Simulation summary

With PBEsol on HSE06 geometries, we obtain for an Ag atom occupying an Al lattice site (Ag_Al) in aluminum nitride (AlN) (charge +1, spin 3/2, about C3v symmetry, nucleus: N with 3 Al at 1.88 to 1.90 Å and 1 Ag at 2.12 Å, 2.12 Å from the atom with the most spin, mean of 3 alike) an isotropic ¹⁴N hyperfine coupling a of 4.05 MHz, an axial ¹⁴N hyperfine coupling b (A∥ = a + 2b) of 5.72 MHz, a quadrupole coupling eQVzz/h of ¹⁴N of 3.46 MHz and a net spin on the atom (in its Voronoi cell) of 0.445 electrons. With HSE06, we obtain for Al on Si's site next to Si on N's site in beta-Si3N4 (space group P63/m) (charge +1, spin 1/2, on the N site with 3 Si at a mean 1.73 Å, about C1 symmetry, nucleus: N with 3 Si at 1.72 to 1.73 Å, 3.09 Å from the atom with the most spin) (remark: this charge is never the stable one) an isotropic ¹⁴N hyperfine coupling a of 10.7 MHz, an axial ¹⁴N hyperfine coupling b (A∥ = a + 2b) of 2.17 MHz, a quadrupole coupling eQVzz/h of ¹⁴N of -2.07 MHz, a field-gradient asymmetry η of 0.17, a net spin on the atom (in its Voronoi cell) of 0.043 electrons and a net s spin on the atom (in its PAW sphere) of 0.004 electrons.